| Compound | Symmetry | Functional | Shortest interatomic distance d_min [Å] |
|---|---|---|---|
| monoclinic NiCu | C2/m, #12 | DFT-PBEsol | 2.435 |
| monoclinic ordered In0.5Ga0.25Al0.25N | Cm, #8 | DFT-PBE | 1.935 |
| monoclinic FeTi2S4 | C2/m, #12 | DFT-PBEsol | 2.251 |
| In4GaTe5 | C2/m | DFT-PBEsol | 2.980 |
| monoclinic Y2Hf2O7 | C2/m, #12 | DFT-PBEsol | 1.940 |
| monoclinic ordered In0.5Al0.5P0.25As0.75 | Cm, #8 | DFT (LDA) | 2.411 |
| Pd2GeSi | P21 | DFT-PBEsol | 2.428 |
| monoclinic AuInSn | C2/m, #12 | DFT-PBE | 2.858 |
| monoclinic CrFeB8 | P2/m, #10 | DFT-PBE | 1.705 |
| monoclinic Sr2PdZnSi6 | Cm, #8 | DFT-PBE | 2.447 |
| GeSiO4 | P21/c | DFT-PBEsol | 1.756 |
| Ni2GeSi | P21 | DFT-PBEsol | 2.332 |
| Cu2SnS3 | Cc | DFT-PBE | 2.307 |
| monoclinic TiNbGe2Si2 | C2, #5 | DFT-PBE | 2.582 |
| ScGaO3 | C2/m | DFT-PBE | 1.858 |
| monoclinic LuTaO4 | Pc, #7 | DFT-PBE | 1.901 |